{"compound": "Cl-decorated O vacancy near the interface of amorphous Al₂O₃ on amorphous InGaZnO₄", "system": "1.2 Å into the amorphous Al2O3 from interface 1", "method": "HISS", "remark": "one site in one model; includes a wider rearrangement of the stack; a lower structure may be missing; not checked against measurements", "chlorine binding energy (positive when bound, relative to the free atom) for EF at the top of the valence band of amorphous InGaZnO₄ [eV]": -0.69, "binding energy of Cl relative to a free Cl atom (positive if bound), Fermi level at midgap of amorphous InGaZnO₄ [eV]": 1.09, "Cl binding energy with EF at the conduction band edge of a-InGaZnO₄ (free-atom reference, positive = bound) [eV]": 2.86}
{"compound": "Cl-decorated O vacancy near the interface of amorphous HfO₂ on amorphous In₂O₃", "system": "5.4 Å into the amorphous HfO2 from interface 1", "method": "r²SCAN", "remark": "one site in one model; not checked against measurements", "binding energy Eb referenced to an isolated Cl atom, positive for a bound state, with the defect charge unchanged at +1 [eV]": 4.95}